First-principles data

Calculations on AuGaTe2 (I-42d) with LDA yield a shear modulus (Hill average) of 18.80 GPa, a Young's modulus (Hill average) of 51.16 GPa, an elastic constant C11 of 78.06 GPa, an elastic constant C12 of 55.24 GPa, an elastic constant C13 of 52.84 GPa and an elastic constant C33 of 72.66 GPa.
With PBEsol, we obtain for GaLa6Sb2 (P-62m) a density of states within about 0.2 eV of the Fermi level of 1.158 states/eV per atom, a shear modulus (Hill average) of 20.64 GPa, a Young's modulus (Hill average) of 54.84 GPa, an elastic constant C11 of 78.93 GPa, an elastic constant C12 of 39.07 GPa and an elastic constant C13 of 42.51 GPa.
Calculations on the (100) face of CuHfSc (P4/nmm) (4.7 Å thin film) with PBEsol yield a surface energy of 1.9 J/m2.
Calculations on the (101) face of SnZn2Ag2 (P4/mbm) (10.7 Å thin film) with HSE12s (remark: doubtful: it includes the strain energy of another functional's geometry) yield a surface energy of 0.5 J/m2.
With HSE06, we obtain for the (100) face of Nb2HfSi2 (P4/mbm) (10.2 Å thin film) a work function of 4.1 eV.
With HSE06, we obtain for the (001) face of Ga2Au8Sc (P-1) (14.8 Å thin film) (remark: doubtful: it includes the strain energy of another functional's geometry) a surface energy of 0.8 J/m2.
Calculations on Zn replacing Li in Ti2FeLiO6 (R3) (1 of 4 replaced) with PBEsol+DMFT (remark: not the ground state) yield a largest lasting moment of a d shell in the paramagnet of 4.698 μB and a largest instantaneous moment of a d shell of 4.730 μB.
With PBEsol, we obtain for Ga2AlIn3P6 (Cm) (remark: doubtful) a static dielectric constant of 13.
Calculations on an atomically thin sheet of In2BiSbTe6 with PBEsol (remark: doubtful) yield an ionization potential of 5.0 eV.
With DSH, we obtain for O replacing F (4-fold site) in Tl5F3Br2 (C2/m) (1 of 9 replaced) (remark: doubtful) a theoretical widest gap near the Fermi level of 1.957 eV.
With r²SCAN, we obtain for the (100) face of GaAu5Ba2 (I4mm) (13.0 Å thin film) (remark: doubtful: the cells may differ in a second way, such as a distortion that only some of them made, so their differences needn't come from the stated change) a surface energy of 0.7 J/m2.
With HSE06, we obtain for a neutral Ag-site vacancy in AgPd2Mg (P4/mmm) (32-atom supercell) a density of states within about 0.4 eV of the Fermi level of 0.228 states/eV per atom.
With PBEsol, we obtain for the (001) face of SnZr2 (I4/mmm) (14.3 Å thin film) a surface energy of 2.4 J/m2.
Calculations on Nb4TaIr11 (P4/mmm) (middle pair) with r²SCAN yield a density of states within about 0.4 eV of the Fermi level of 0.489 states/eV per atom and an interaction energy of the pair (negative for attraction) of -0.292 eV.
Calculations on the (110) surface of Ti3TaNb (C2/m) (9.6 Å film) with SevenNet-l3i5 (machine-learned potential) yield a surface energy of 1.6 J/m2.
With PBEsol, we obtain for the (100) face of In5Pt (P2_1/m) (8.3 Å thin film) a work function of 4.1 eV.
Calculations on Ag2Ba4O (P2_1/m) with r²SCAN yield a volume of 40 Å³/atom.
Calculations on a sheet of At (Cmce) (3 layers) with rVV10 yield a cleavage energy of 0.3 J/m2.
With r2SCAN+SOC, we obtain for AuPt3La4 (Pmm2) a density of states within about 0.4 eV of the Fermi level of 0.722 states/eV per atom.
Calculations on a neutral Pd-site vacancy in Ni2PdPt (Cm) (supercell size: 36 atoms, reference: pure elements) with r²SCAN yield a formation energy of 1.5 eV.
Calculations on Cl replacing S in zirconium monosulfide (P4/nmm) (1 of 16 replaced) with LDA (remark: doubtful: it includes the strain energy of another functional's geometry) yield a substitution energy of 1.5 eV.
With HSE06, we obtain for the neutral Ga self-interstitial in GaZn3Sr4 (Pmm2) (supercell size: 32 atoms, reference: pure elements) (remark: doubtful: it includes the strain energy of another functional's geometry) a formation energy of 0.3 eV.
Calculations on a neutral Sr-site vacancy in Ga6RhSr (P4/mmm) (32-atom supercell) with PBEsol+DMFT yield a largest lasting moment of a d shell in the paramagnet of 0.031 μB and a largest instantaneous moment of a d shell of 1.123 μB.
Calculations on the (010) face of TaFeSr2O6 (P2_1/c) (5.6 Å thin film) with r2SCAN+rVV10 (remark: not the ground state) yield a magnetic moment of 0.5 μB/atom.
With mBEEF, we obtain for the (101) surface of CaRuB (P4/nmm) (10.6 Å film) a density of states within about 0.2 eV of the Fermi level of 0.452 states/eV per atom.
With HSE06@PBE, we obtain for the (10-10) surface of MgS (P63mc) (6.9 Å film) a theoretical smallest direct gap of 3.930 eV.
Calculations on the (11-20) face of CuPdBa2P2 (P-6m2) (8.3 Å thin film) with r²SCAN yield a surface energy of 0.8 J/m2.
Calculations on SnHf2GeO8 (P2/m) with HLE17 yield a theoretical widest gap near the Fermi level of 2.408 eV and a theoretical gap between filled and empty levels of 2.408 eV.
With HSE06, we obtain for Cd3Zn2Te5 (Cm) a volume of 33 Å³/atom.
With PBEsol, we obtain for Ag replacing Au in L10 CuAu (25% Ag substitution) a density of states within about 0.4 eV of the Fermi level of 0.296 states/eV per atom.
With HSE06, we obtain for the (110) face of ordered Cd0.5Zn0.5Te (Pmc2_1) (7.7 Å thin film) a mean distance to the nearest neighbour of 2.644 Å, a distance between the film's outermost nuclei of 5.667 Å and a shortest distance between two atoms of 2.546 Å.
Calculations on a neutral Fe-site vacancy in CoFeBaP2 (I-4m2) (supercell size: 25 atoms, reference: pure elements) with SevenNet-l3i5 (machine-learned potential) yield a formation energy of 1.1 eV.